First-principles data

According to r²SCAN+D3(BJ), Al2 As6 Ga1 In3 (Cm, no. 8) (remark: doubtful: it includes the strain energy of another functional's geometry) has a ΔH_f of -0.4 eV per atom.
At the DFT (PBEsol) level, ScIrO4 (P21/c) shows a ΔH_f of -1.9 eV per atom.
According to TM, K1 S2 Ti1 (R3m, no. 160) (remark: doubtful: it includes the strain energy of another functional's geometry) has a ΔH_f of -1.5 eV per atom.
According to DFT (r2SCAN), Cu1 Mg3 Sc4 (P4/mmm, no. 123) has a ΔH_f of -0.1 eV per atom.
At the OFR2 level, Hf4Bi7Sb (I-42m) shows a ΔH_f of -0.1 eV per atom.
At the r²SCAN+rVV10 level, Co1 Ni1 Ru1 (I4mm, no. 107) (remark: doubtful: it includes the strain energy of another functional's geometry) shows a ΔH_f of 0.2 eV per atom.
According to DFT (LDA), Al2 Ni2 Zn1 (P4/mbm, no. 127) (remark: doubtful: it includes the strain energy of another functional's geometry) has a ΔH_f of -0.5 eV per atom.
At the DFT (PBEsol) level, C1 N2 O1 Zr4 (Cmmm, no. 65) shows a ΔH_f of -1.9 eV per atom.